{"formula": "Sc14Ni3Ga3", "sg": "P4_2/nmc", "xc": "r²SCAN", "net spin moment [μB/atom]": 0.0}